{"formula": "(101)-oriented alpha-cristobalite SiO2 with 4.9 Q3 Si-OH surface sites per nm²", "case": "band of the bend of OH bonded to Si (mixed with the Si-O stretch of OH bonded to Si; motion of the slab's own bonds; the higher in wavenumber of 2 such; 2 modes per cell) at the reacting site before the step O-SiMe3* + HfCl4 → O-HfCl3* + SiMe3Cl (earlier: SiMe3(NMe2) binds at O-H and loses NMe2 as HNMe2), cell covering 1.6 square nanometres", "xc": "r²SCAN+rVV10", "remark": "not checked against measurements", "IIR per cell (E ⊥ surface) [km/mol]": 0.5}